First-principles data

HSE06 on r²SCAN geometries run on non-crystalline Ga-Zn oxide of metal composition Ga:Zn = 2:1, Zn atom (bonded to 5 O; 3.12 Å from the defect) at interstitial H (charge -1; as a hydroxyl; nearest metals Ga at 2.4 Å, Zn at 2.7 Å, Ga at 2.7 Å, Ga at 3.0 Å and Zn at 3.1 Å) (remark: such values missed their lab check; a learned potential made the glass; metals trap two of the electrons) finished: ⁶⁷Zn NQCC (C_Q) = 15.5 MHz
r2SCAN run on amorphous In-Ga-Zn oxide (In:Ga:Zn = 1:4:1), Zn atom (with a share of the trapped electrons; neighbours O at 1.90, 1.96 and 2.10 Å; nearest metal In at 2.61 Å; 3.37 Å from the defect) at interstitial H (charge -1; as a hydroxyl; nearest metals Ga at 2.2 Å, Ga at 2.7 Å, Ga at 2.7 Å, Ga at 2.8 Å and In at 3.0 Å) (remark: such values missed their lab check; a learned potential made the glass; metals trap two of the electrons, and in HSE06 such forms are almost never as stable as charge +1; includes a lasting rearrangement of the glass) finished: ⁶⁷Zn NQCC (C_Q) = 25.3 MHz, EFG asymmetry parameter η = 0.18
LAK on r²SCAN geometries run on amorphous Ga-Zn oxide (Ga:Zn = 1:1), Zn atom (bonded to 4 O and 1 H; to 4 O without the defect; 2.20 Å from the defect) at interstitial H (charge -1; as H on metal; nearest metals Zn at 1.6 Å, Zn at 2.2 Å, Zn at 2.4 Å, Zn at 2.8 Å and Ga at 2.8 Å) (remark: such values missed their lab check; a learned potential made the glass; usually not the lowest form at this charge; includes a lasting rearrangement of the glass) finished: ⁶⁷Zn NQCC (C_Q) = -34.8 MHz
LAK on r²SCAN geometries run on non-crystalline InGaZnO4, Zn atom (bonded to 4 O; 3.78 Å from the defect) at interstitial H (charge +1; as a hydroxyl; nearest metals Zn at 2.6 Å, In at 2.6 Å, Ga at 2.6 Å, In at 2.7 Å and Zn at 2.8 Å) (remark: such values missed their lab check; a learned potential made the glass; includes a lasting rearrangement of the glass) finished: ⁶⁷Zn NQCC (C_Q) = -17.6 MHz
LAK on r²SCAN geometries run on amorphous In-Ga-Zn oxide (In:Ga:Zn = 1:3:2), Zn atom (bonded to 5 O; 3.83 Å from the defect) at interstitial H (charge -1; as a hydroxyl; nearest metals Ga at 2.4 Å, Zn at 2.4 Å, In at 2.7 Å, Ga at 3.0 Å and Ga at 3.0 Å) (remark: such values missed their lab check; a learned potential made the glass; metals trap two of the electrons, and in HSE06 such forms are almost never as stable as charge +1) finished: ⁶⁷Zn NQCC (C_Q) = -18.5 MHz
HSE06 on r²SCAN geometries run on non-crystalline In-Zn oxide of metal composition In:Zn = 1:3, Zn atom (bonded to 4 O; 3.79 Å from the defect) (the higher in coupling of 2 such) at an O vacancy with one H 3.4 Å away (charge -1; as H on metal; the missing O was bonded to 4 Zn; the metals nearest to the vacant site are In at 1.8 Å, Zn at 1.9 Å, Zn at 1.9 Å, Zn at 2.7 Å and Zn at 3.1 Å) (remark: such values missed their lab check; a learned potential made the glass; it may ionize in a larger cell; metals trap two of the electrons, and in HSE06 such forms are almost never as stable as charge +1) finished: ⁶⁷Zn NQCC (C_Q) = -13.5 MHz
HSE06 on r²SCAN geometries run on amorphous Ga-Zn oxide (Ga:Zn = 1:2), Zn atom (bonded to 4 O; 3.53 Å from the defect) at interstitial H (charge -1; as H on metal; nearest metals Ga at 1.5 Å, Ga at 2.6 Å, Zn at 2.9 Å, Zn at 3.0 Å and Ga at 3.1 Å) (remark: such values missed their lab check; a learned potential made the glass; usually not the lowest form at this charge; includes a lasting rearrangement of the glass) finished: ⁶⁷Zn NQCC (C_Q) = 15.9 MHz
LAK on r²SCAN geometries run on amorphous In-Zn oxide (In:Zn = 2:1), Zn atom (bonded to 4 O; to 5 O without the defect; 3.06 Å from the defect) at two interstitial H from a split H2 (charge 0; as one H on metal and a hydroxyl; the metals nearest to either H are Zn at 1.7 Å, In at 2.1 Å, In at 2.6 Å, In at 2.8 Å and In at 2.9 Å) (remark: such values missed their lab check; a learned potential made the glass) finished: ⁶⁷Zn NQCC (C_Q) = 26.7 MHz
HSE06 on r²SCAN geometries run on a-In–Ga–Zn–O with cation ratio In:Ga:Zn = 3:2:1, Zn atom (bonded to 5 O; 3.86 Å from the defect) at interstitial H (charge +1; as a hydroxyl; nearest metals In at 2.3 Å, In at 2.5 Å, In at 2.6 Å, Zn at 2.7 Å and In at 2.8 Å) (remark: such values missed their lab check; a learned potential made the glass) finished: ⁶⁷Zn NQCC (C_Q) = 29.9 MHz
r2SCAN run on a-In–Ga–Zn–O with cation ratio In:Ga:Zn = 1:3:6, Zn atom (bonded to 4 O at 1.91 to 2.08 Å), defect-free, quenched sample 6 (remark: such values missed their lab check; a learned potential made the glass) finished: ⁶⁷Zn NQCC (C_Q) = -22.9 MHz, EFG asymmetry parameter η = 0.78
HSE06 on r²SCAN geometries run on a-In–Ga–Zn–O with cation ratio In:Ga:Zn = 2:1:3, Zn atom (bonded to 4 O; 2.77 Å from the defect) at an O vacancy holding one H (charge +1; as H on metal; the missing O was bonded to 3 In and 1 Zn; nearest metals In at 2.0 Å, In at 2.1 Å, Zn at 2.5 Å, In at 2.6 Å and Zn at 3.2 Å) (remark: such values missed their lab check; a learned potential made the glass; the sign means little, as η is near 1) finished: ⁶⁷Zn NQCC (C_Q) = 20.8 MHz
HSE06 on r²SCAN geometries run on amorphous In-Zn oxide (In:Zn = 1:1), Zn atom (bonded to 5 O at 1.96 to 2.15 Å), defect-free, quenched sample 5 (remark: such values missed their lab check; a learned potential made the glass) finished: ⁶⁷Zn NQCC (C_Q) = 14.5 MHz